| Formula | Space group | Method | Largest long-lived d-shell local moment in the paramagnetic state [Bohr magnetons] | Largest unscreened (instantaneous) d-shell local moment [Bohr magnetons] |
|---|---|---|---|---|
| Co3Pt2Cu3 | Pmmm | PBEsol+DMFT | 1.611 | 1.863 |